1. Ag2GeTe3 (Imm2), (010) surface, 13.1 Å film: optB88-vdW (remark: doubtful: it includes the strain energy of another functional's geometry) specific surface energy 0.33 J m⁻²
2. (0 0 1) Rb₂PdH₂ surface (I4/mmm), film thickness 6.3 Å: HSE06 specific surface energy 0.09 J m⁻²
3. ScTi2Fe3 (P4/mmm), (110) surface, 12.5 Å film: MACE-MPA-0 (machine-learned potential) specific surface energy 2.00 J m⁻²
4. InGaSb2 (I-42d), (110) surface, 13.4 Å film: WC (remark: doubtful: it includes the strain energy of another functional's geometry) specific surface energy 0.52 J m⁻²
5. SrPt2In3 (Cmcm), (110) surface, 20.2 Å film: PBEsol specific surface energy 0.88 J m⁻²
6. (0 0 1) Ga₄SiO₈ surface (C2/m), film thickness 15.1 Å: PBEsol specific surface energy 1.46 J m⁻²
7. (1 1 0) ScTiO surface (P4/nmm), film thickness 8.9 Å: MS0 (remark: doubtful: it includes the strain energy of another functional's geometry) specific surface energy 1.44 J m⁻²
8. (1 0 1) RuCo₄Si₅ surface (P4/mmm), film thickness 11.1 Å: PET-OMat-S (machine-learned potential) specific surface energy 1.73 J m⁻²
9. (0001) CrPd₃Cu₃ surface (P6₃/m), film thickness 6.6 Å: PET-OMat-S (machine-learned potential) (remark: not the ground state) specific surface energy 1.34 J m⁻²
10. (112̄0) Ba₂Pt surface (R3̄m), film thickness 6.8 Å: r2SCAN specific surface energy 0.52 J m⁻²
11. V6Mo2Mn (C2/m), (010) surface, 6.4 Å film: WC (remark: doubtful: it includes the strain energy of another functional's geometry) specific surface energy 3.10 J m⁻²
12. (0 0 1) BiAlTe₃ surface (P2₁/m), film thickness 21.4 Å: LDA (remark: doubtful: it includes the strain energy of another functional's geometry) specific surface energy 0.40 J m⁻²
13. Li3PrSb2 (P-3m1), (10-10) surface, 7.9 Å film: PBEsol specific surface energy 0.99 J m⁻²
14. (112̄0) La₂GaAl₂Ge surface (P6̄m2), film thickness 6.5 Å: r2SCAN+SOC (remark: doubtful: it includes the strain energy of another functional's geometry) specific surface energy 1.25 J m⁻²
15. (1 1 0) YSO surface (Cmce), film thickness 5.1 Å: HISS+SOC (remark: doubtful: it includes the strain energy of another functional's geometry) specific surface energy 1.14 J m⁻²
16. (0 1 0) La₂PtSn₂ surface (C2/m), film thickness 4.6 Å: r2SCAN+rVV10 (remark: doubtful: it includes the strain energy of another functional's geometry) specific surface energy 1.23 J m⁻²
17. (112̄0) In₃AlN₃P surface (P3m1), film thickness 7.1 Å: vdW-DF2 (remark: doubtful: it includes the strain energy of another functional's geometry) specific surface energy 0.47 J m⁻²
18. (1 0 0) YbRu₂Ge₂ surface (I4/mmm), film thickness 10.5 Å: HSEsol (remark: doubtful: it includes the strain energy of another functional's geometry) specific surface energy 2.03 J m⁻²
19. (101̄0) Cu₃Sn surface (P6₃/mmc), film thickness 14.3 Å: MACE-MPA-0 (machine-learned potential) specific surface energy 0.73 J m⁻²
20. (112̄0) δ-Al₃Ni₂ surface, film thickness 8.0 Å: HSE06 (remark: doubtful: it includes the strain energy of another functional's geometry) specific surface energy 1.87 J m⁻²
21. Pb6S5Te (C2/m), (100) surface, 10.4 Å film: r2SCAN specific surface energy 0.39 J m⁻²
22. MoCo2 (P63/mmc), (10-10) surface, 8.0 Å film: HSE06 (remark: doubtful: it includes the strain energy of another functional's geometry) specific surface energy -0.04 J m⁻²
23. (0 0 1) alpha-cesium perrhenate surface, film thickness 14.7 Å: TPSS (remark: doubtful: it includes the strain energy of another functional's geometry) specific surface energy 0.07 J m⁻²
24. CaRuCoSi2 (I-4m2), (100) surface, 10.0 Å film: HSEsol (remark: doubtful: it includes the strain energy of another functional's geometry) specific surface energy 2.19 J m⁻²
25. (1 1 0) Mn₃Au₄ surface (I4/mmm), film thickness 9.3 Å: GAM (remark: not the ground state; doubtful: it includes the strain energy of another functional's geometry) specific surface energy 0.65 J m⁻²
26. (101̄0) ordered Ta₁.₅Nb₁.₅Pt surface (R32), film thickness 10.5 Å: PBEsol specific surface energy 2.76 J m⁻²
27. InGa2AlO6 (C2/c), (001) surface, 5.2 Å film: LDA (remark: doubtful: it includes the strain energy of another functional's geometry) specific surface energy 1.41 J m⁻²
28. Zn5SeTe4 (Cm), (010) surface, 8.5 Å film: r2SCAN specific surface energy 0.32 J m⁻²
29. Cr2Pt6B (Fm-3m), (111) surface, 18.4 Å film: PBEsol specific surface energy 1.86 J m⁻²
30. (112̄0) Co₅NiCu surface (R3m), film thickness 3.7 Å: EAM (force field) specific surface energy 2.20 J m⁻²
31. CaCrO3 (Pnma), (001) surface, 5.2 Å film: PBEsol (remark: not the ground state) specific surface energy 1.06 J m⁻²
32. (0 1 0) wolframite-type gallium niobate surface, film thickness 16.7 Å: SevenNet-l3i5 (machine-learned potential) specific surface energy 0.96 J m⁻²